Simulation summary

## CoRh6Pt [P4/mmm, no. 123]
BEEF-vdW results
magnetization M: 0.00 μB per atom